Simulation summary

zirconium tin platinum selenide ZrSnPt3Se10 (P3m1), Bi_Se center (site 7 of 10), 1 in 30 | optB88-vdW | electronic density of states near the Fermi level (within about 0.4 eV): 0.210 states/eV per atom